Task: estimate the DFT-PBEsol result for Zn5MgSe2Te4 (space group P3m1, no. 156) (-2.4% biaxial strain in the (0001) plane).
Answer: electron effective mass 0.11 m_e

Task: estimate the PET-MAD-S 1.6 (machine-learned potential) result for Lu3C2 (space group P-3m1, no. 164).
Answer: bulk modulus 71 GPa

Task: estimate the PET-OMAD-S (machine-learned potential) result for Zr2IrRu3 (space group R-3m) (+1.5% biaxial strain in the (0001) plane, other dimensions held).
Answer: energy relative to the unstrained cell 11.48 meV/atom and mean in-plane stress, positive in tension 7.296 GPa

Task: estimate the DFT-r2SCAN result for CsSbH (space group C2/m).
Answer: transverse speed of sound in a polycrystal 1.146 km/s and elastic Debye temperature 115.5 K

Q: What does optB88-vdW give for CuGe4Se3Te2 (space group I4mm, no. 107) (at 4 GPa)?
A: The volume is 22.9 Å³/atom.

Q: What does r²SCAN+SOC give for Hf2ScAs (space group Cmcm, no. 63)?
A: The density of states within about 0.2 eV of the Fermi level is 0.862 states/eV per atom.

Task: estimate the r²SCAN0 result for C8H6O4S2W (space group P-1, no. 2) (at 3 GPa).
Answer: theoretical band gap 3.12 eV

Task: estimate the DFT-r2SCAN result for Hg3Zn2SSe4 (space group R3m, no. 160).
Answer: formation energy -0.44 eV/atom